Simulation summary

1. Na2TaVSe4 [P-6m2], (11-20) surface, 3.5 Å film: HSE06 net moment 0.2 μB per atom
2. VTiGe [P4/nmm], (100)-oriented surface, thickness t = 10.6 Å: r2SCAN+rVV10 surface energy 2.8 J/m²
3. NiCo₃Ti₈ [C2/m]: EAM (force field) transverse speed of sound in a polycrystal 2.513 km/s, elastic Debye temperature 339.0 K
4. L12 FePd3 [Pm-3m]: LDA density of states within about 0.4 eV of the Fermi level 1.048 states/eV per atom, spin polarisation near the Fermi level -54.51 %, largest spin moment on one atom 3.252 μB [experiment: ordered moment = 2.73 μB (Cu3Au type, for Fe, 300 K, neutron diffraction and magnetization)]
5. Zn₃CdSTe₃ [Amm2]: BEEF-vdW volume 29 Å³ per atom
6. La6Ga2NO [I4/mmm], Ce substituting for La, 1 in 18: mTASK density of states within about 0.4 eV of the Fermi level 0.452 states/eV per atom, spin polarisation near the Fermi level 9.00 %, net spin moment of the cell 1.025 μB, largest spin moment on one atom 0.976 μB
7. Ni₄BaO₈ [R3̄m], W dopant on a Ni site (site 1 of 2), x_W = 6.25%: r²SCAN lattice constant a 5.703 Å, lattice constant c 18.86 Å, mean distance from the doped site to its 6 nearest neighbours 1.923 Å, change in volume per atom 0.281 %
8. Ca5Pd2Ge [Fmmm], Ni substituting for Pd, 1 in 8: r2SCAN+rVV10 density of states within about 0.4 eV of the Fermi level 0.497 states/eV per atom
9. AlInS₂ [C2/m], N dopant on a S site (2-fold site), substitution level 1/16: r²SCAN substitution energy 1.8 eV
10. V₂Ti₃N₄ [C2/m]: PET-OMat-S (machine-learned potential) bulk modulus 215 GPa
11. Sn₃Pt₇ [C2/m], (100)-oriented surface, thickness t = 7.6 Å: HSE06 work function 4.6 eV
12. Fe₃Ge₂ [R3̄m], (101̄1)-oriented surface, thickness t = 4.2 Å: MACE-MPA-0 (machine-learned potential) surface energy 1.3 J/m²